DFT results

compound & symmetry & functional & theoretical density [g cm⁻³] & formation energy with respect to competing phases [meV atom⁻¹] & atomization energy per atom [eV atom⁻¹] & density of states at the Fermi energy [per eV per atom] \\
\hline
Sr2Cd15Sn2 & R-3m & r2SCAN & 7.64 & 35 & 1.55 & 0.28 \\
dihafnium nitride & Pnnm, orthorhombic & r2SCAN & 13.44 & 4 & 7.26 & 0.38 \\